Compound & Space group & System & Functional & Result \\
\hline
TaGe & #194 & - & r2SCAN meta-GGA & density of states within about 0.2 eV of the Fermi energy 0.832 states/eV per atom \\
TiCu$_3$Al$_8$ & #21 & at 3 GPa & GGA-PBEsol & density of states within about 0.4 eV of the Fermi energy 0.405 states/eV per atom \\
WReS$_4$ & #187 & - & rev-vdW-DF2 & atomic volume 17.7 A^3/atom \\
TaMnNi$_2$ & #139 & - & GGA-PBEsol & atomic volume 12.2 A^3/atom \\
Nb$_{10}$Ge$_7$ & #162 & - & r2SCAN meta-GGA & density of states within about 0.4 eV of the Fermi energy 0.498 states/eV per atom; Voigt–Reuss–Hill shear modulus 96.67 GPa; Hill-averaged Young's modulus 247.1 GPa; second-order elastic constant C$_{11}$ 338.1 GPa; second-order elastic constant C$_{12}$ 123.0 GPa; second-order elastic constant C$_{13}$ 103.9 GPa \\
Mg$_2$As$_2$O$_7$ & #2 & - & HSE06 hybrid DFT & calculated bandgap energy 5.26 eV \\
TiZrTaSe$_6$ & #156 & under biaxial strain of -3% in the (0001) plane & GAM & density of states within about 0.2 eV of the Fermi energy 0.394 states/eV per atom \\
ScNiTiSi2 & C2/m & - & MS-B86bl & density of states within about 0.2 eV of the Fermi energy 0.513 states/eV per atom \\